Simulation summary

AM05 run on Pd4Si3Ge in Pm (remark: doubtful: it includes the strain energy of another functional's geometry) finished: E_form = -0.56 eV atom⁻¹
rSCAN run on coesite (SiO2) in C2/c (remark: doubtful: it includes the strain energy of another functional's geometry) finished: E_form = -3.06 eV atom⁻¹ [lab value: formation enthalpy = -216.4 kcal/mol (coesite)]
DFT (PBEsol) run on SnGeSi2O8 in C2 finished: E_form = -2.16 eV atom⁻¹
DFT (PBE) run on CdFeO2 in R-3m finished: E_form = -0.87 eV atom⁻¹
DFT (PBE) run on Y2TaNbO8 in C222 (remark: doubtful: it includes the strain energy of another functional's geometry) finished: E_form = -3.15 eV atom⁻¹
PET-OMat-S (machine-learned potential) run on InAl2P3 in P3m1, freestanding sheet, 1 layer (remark: doubtful: it includes the strain energy of another functional's geometry) finished: E_form = 0.13 eV atom⁻¹
DFT (PBEsol) run on Cs2CdSeSO6 in R3m finished: E_form = -1.48 eV atom⁻¹
DFT (PBEsol) run on TiGeSi in P21/c finished: E_form = -0.59 eV atom⁻¹
DFT (r2SCAN) run on Sn2CGe in R3m (remark: doubtful: it includes the strain energy of another functional's geometry) finished: E_form = 0.65 eV atom⁻¹
RPBE run on Ti2HfCN2 in I4/mmm (remark: doubtful: it includes the strain energy of another functional's geometry) finished: E_form = -1.42 eV atom⁻¹
DFT (LDA) run on CaF2-type CoSi2 (remark: doubtful: it includes the strain energy of another functional's geometry) finished: E_form = -0.61 eV atom⁻¹ [lab value: formation enthalpy = -0.356 eV/atom (298 K)]
PBEsol+D3 run on In2Al2PAs3 in Cm (remark: doubtful: it includes the strain energy of another functional's geometry) finished: E_form = -0.31 eV atom⁻¹
DFT (PBEsol) run on ScAlTaVO8 in I-4 finished: E_form = -2.83 eV atom⁻¹
SevenNet-0+D3(BJ) (machine-learned potential) run on CsK3Hg4Sb4 in P2/m finished: E_form = -0.37 eV atom⁻¹
DFT (PBEsol) run on Tl2ClI in Amm2 (remark: doubtful: it includes the strain energy of another functional's geometry) finished: E_form = -0.81 eV atom⁻¹
DFT (PBE) run on AuPdSn2 in P-3m1 finished: E_form = -0.35 eV atom⁻¹
DFT (PBE) run on Ga2Al2Bi3As in Fmm2 (remark: doubtful: it includes the strain energy of another functional's geometry) finished: E_form = -0.04 eV atom⁻¹
PET-OMAD-S (machine-learned potential) run on LiMoC2 in R-3m finished: E_form = 0.56 eV atom⁻¹
DFT (PBEsol) run on Pb4Te3Se in Pmmm finished: E_form = -0.40 eV atom⁻¹
DFT (PBE) run on ScHf3ZrAlN2 in P3m1 (remark: doubtful: it includes the strain energy of another functional's geometry) finished: E_form = -1.06 eV atom⁻¹
DFT (r2SCAN) run on ThCr2Si2-type BaRu2As2 (remark: doubtful: it includes the strain energy of another functional's geometry) finished: E_form = -0.81 eV atom⁻¹
DFT (LDA) run on WMoO6 in Amm2, freestanding sheet, 1 layer (remark: doubtful: it includes the strain energy of another functional's geometry) finished: E_form = -2.29 eV atom⁻¹
DFT (PBEsol) run on Rb2KB2Ta3O12 in Amm2 finished: E_form = -2.67 eV atom⁻¹
SevenNet-0 (machine-learned potential) run on Sr2CuO3 in Immm finished: E_form = -2.11 eV atom⁻¹